| Formula | Symmetry | Theory | Unscreened plasma frequency [eV] | √⟨v_F²⟩ [×10⁵ m/s] | ρλ [×10⁻¹⁶ Ω m²] | Minimum plasma energy ħω_p [eV] | ωp,max [eV] | Resistivity scaling figure of merit ρλ for the best axis [×10⁻¹⁶ Ω m²] |
|---|---|---|---|---|---|---|---|---|
| monoclinic FeTe2 (iron telluride) | C2/m, #12 | DFT-r2SCAN | 2.07 | 2.91 | 35.7 | 1.30 | 2.59 | 23.5 |
| BaIn3 | P63/mmc | DFT-r2SCAN | 3.86 | 5.85 | 20.5 | 3.01 | 5.15 | 12.6 |